Calculated properties

Task: estimate the r2SCAN result for the 99Ru Mössbauer spectrum of V2Ru3Ir3 (Pm).
Answer: mean isomer shift against Ru metal 0.00 mm/s

Task: estimate the r2SCAN result for CuGa4 (Cmmm, No. 65).
Answer: mean Bader basin volume (Cu) 13.7 Å³ and mean Bader basin volume (Ga) 17.9 Å³

Task: estimate the r²SCAN+rVV10 result for Rb2NpI4Br2 (C2/m, No. 12).
Answer: net moment 0.3 μB per atom

Task: estimate the r²SCAN shifted to the HSE06 gap result for Sr3Al2N4 (Pnna).
Answer: onset of direct absorption at 1 per μm 3.57 eV, calculated onset above band gap 0.56 eV, onset of direct absorption at 10 per μm 4.10 eV, direct absorption at 589 nm 0.00 per μm and efficiency of an ideal solar cell 0.5 μm thick by direct absorption 1.1 %